Simulation summary

At the DFT-HSE06 level, the (10-10) surface of Ta2Mn3Si (P63/mmc) (8.3 Å film) (remark: doubtful: the cells may be in different spin or electronic states, so their differences needn't come from the stated change) shows a DOS spin polarization near EF of -5.02 %.

According to PET-OMAD-S (machine-learned potential), Zr3IrRh2Zn3 (P-62m) has a formation energy per atom of -0.62 eV/atom.

According to DFT-r2SCAN, FeIr5 (#8) has a minimum nearest-neighbour distance of 2.659 Å.

At the MACE-MPA-0 (machine-learned potential) level, Ni5Ge (#67) shows a formation energy per atom of -0.16 eV/atom.

At the HISS level, a neutral native barium interstitial in BaLaTe2 (#160) (28-atom cell) shows a density of electronic states g(E) within roughly 0.4 eV on either side of the Fermi level of 0.463 states/eV per atom.

According to DFT-r2SCAN, Gd3CuSnS7 (P63) has a maximum local spin moment of 6.767 μ_B.

At the DFT-HSE06 level, the neutral nitrogen vacancy (site 1 of 3) in GaAlBN3 (#36) (24-atom cell) (remark: doubtful: a missing or small moment may come from starting with too little spin, or none) shows a computed maximum gap around the Fermi energy of 2.188 eV, a computed energy gap between occupied and unoccupied states of 0.000 eV, a net spin magnetization integrated over the cell of 0.000 μ_B and a maximum local spin moment of 0.000 μ_B.

At the WC level, a thin (110)-oriented layer of ScAuAg (about 7 Å thick, with Cd for the outermost Ag) shows a density of electronic states g(E) within roughly 0.2 eV on either side of the Fermi level of 0.570 states/eV per atom.

At the r²SCAN+SOC level, a gallium atom occupying a silicon lattice site in Zr3C2Si (#194) (1 in 8) shows a density of electronic states g(E) within roughly 0.4 eV on either side of the Fermi level of 0.267 states/eV per atom.

At the DFT-PBEsol level, Ba substituting for La in fergusonite LaNbO4 (C2/c) (1 in 4) (remark: doubtful: the moment doesn't fit the electron count, so bands are partly filled on this k-mesh) shows a net spin magnetization integrated over the cell of 0.770 μ_B and a maximum local spin moment of 0.046 μ_B.

At the vdW-DF2 level, a chlorine atom occupying a sulfur lattice site in Li2CuAsS4 (#121) (1 in 20) (remark: doubtful: it includes the strain energy of another functional's geometry) shows a substitution energy E_sub of -0.98 eV.

According to DFT-PBEsol, the (100) face of Rb2PdP2 (#63) (13.0 Å film) has an electron affinity χ of 1.88 eV.

According to PET-OMat-S (machine-learned potential), EuMg2Ge2 (#69) has an average volume per atom of 22.9 Å³ per atom.

At the DFT-PBEsol level, a germanium atom occupying an indium lattice site (next to 1 As and 3 P) in In2Ga4PAs5 (#156) (1 in 8) (remark: doubtful) shows a net spin magnetization integrated over the cell of 0.333 μ_B and a maximum local spin moment of 0.041 μ_B.

At the HISS+SOC level, the (110) face of CdSiN2 (#122) (13.5 Å film) shows an electron affinity χ of 3.26 eV.

According to mBEEF, W2NiP3 (C2/m) has a density of electronic states g(E) within roughly 0.4 eV on either side of the Fermi level of 0.423 states/eV per atom.

At the MACE-MPA-0 (machine-learned potential) level, Y2GaSn2 (#12) shows a Voigt–Reuss–Hill shear modulus of 31.91 GPa, an E_VRH of 81.21 GPa, a VRH Poisson's ratio of 0.272, a vL (polycrystal) of 4.051 km/s, a S-wave velocity of the polycrystalline material of 2.266 km/s and a Debye temperature (elastic) of 253.8 K.

At the DFT-HSE06 level, tetragonal copper cadmium germanium selenide shows a computed maximum gap around the Fermi energy of 0.864 eV and a computed energy gap between occupied and unoccupied states of 0.864 eV. When it is measured, the band gap is 1.2 eV (α, stannite type).

According to DFT-HSE06, a palladium atom occupying a nickel lattice site in HfPtNi4 (#216) (1 in 16) has a density of electronic states g(E) within roughly 0.4 eV on either side of the Fermi level of 0.557 states/eV per atom.

According to DFT-PBEsol, ordered Hf2.5Zr0.5O (#5) has an average volume per atom of 16.8 Å³ per atom.

According to DFT-r2SCAN, NbTi5C6 (#10) has a density of electronic states g(E) within roughly 0.4 eV on either side of the Fermi level of 0.206 states/eV per atom.

According to DFT-PBEsol, an antimony atom occupying a tellurium lattice site (4-fold site) in Tl2Te3 (dithallium tritelluride) (#12) (1 in 18) (remark: doubtful) has a substitution energy E_sub of -0.14 eV.

At the DFT-r2SCAN level, the (010) face of CsSnFBr2 (#11) (8.7 Å film) (remark: doubtful: the cells may differ in a second way, such as a distortion that only some of them made, so their differences needn't come from the stated change) shows an ionization potential of 5.70 eV.

At the r²SCAN+SOC level, Sc6Ir5Pt (#65) shows a density of electronic states g(E) within roughly 0.4 eV on either side of the Fermi level of 0.308 states/eV per atom.